Formula & Space group & Case & Theory & Mean atomic volume [A^3/atom] \\
\hline
MoCu5 & R-3c & +3% biaxial strain in the (0001) plane & r2SCAN+rVV10 & 13 \\